Simulation summary

AsRhSb (#14) by r2SCAN meta-GGA → E_form -0.6 eV/atom
CoFe₃ (#123) by r2SCAN meta-GGA → shear modulus μ 106 GPa, E 270 GPa
ClKO₂ (#63) by r2SCAN meta-GGA → E_form -0.8 eV/atom
Ba₄O₁₀Sn₃ (#64) by r²SCANh → atomic volume 16 Å³ per atom
AlAsSi₆ (#160) by r²SCAN+rVV10 → density ρ 2.68 g/cm3, energy relative to the most stable decomposition products 163 meV/atom, cohesive energy (E_coh) 4.45 eV/atom
CaNi₅(112̄0) (#191) by r2SCAN meta-GGA → surface energy γ 1.8 J/m^2
Co₂O₆Sr₃ (#12) by HSE06 hybrid DFT → atomic volume 14 Å³ per atom
C₂PbTh₃ (#194) by r2SCAN meta-GGA → theoretical band gap 0.0 eV